Simulation summary

| compound | case | theory | remark | vacuum-referenced energy of the slab's lowest unoccupied state after reaction and desorption of any volatile product [eV] |
|---|---|---|---|---|
| Si(100)(2×1) with two H atoms per dimer (one on each Si) | etch step (*Si)2(*SiH)SiF + HF(g) + H2O(g) → (*Si)2SiF2 + *SiH2 + H2O(g) (HF breaking the Si-Si dimer bond, with H2O as the proton's relay; biaxially strained by -2%), periodic slab with a lateral area of 1.14 nm² | r2SCAN+rVV10 | its k-points omit Γ, so the gap may be too wide | -3.63 |